DFT results

crystal; system; functional; remark; result
reaction Ru(PhEt)(chd)* → Ru(cyclo[CH2CHCHCHCHCH])(PhEt)* + H* on Ru(0001); PhEt: ethylbenzene, chd: 1,3-cyclohexadiene; RPBE//rev-vdW-DF2; this method puts whole depositions too far uphill; reaction energy E_rxn, non-interacting separate adsorbates -0.87 eV
clean Mo(110); "reaction HfCp2Cl2 → C10H9Cl2Hf* + H* (by C-H scission; HfCp2Cl2 = dichlorobis(cyclopentadienyl)hafnium), simulation cell cross-section 1.12 nm²"; r2SCAN+rVV10; not checked against measurements; energy of the adsorbed products relative to the separated reactants, with surface annealing -4.61 eV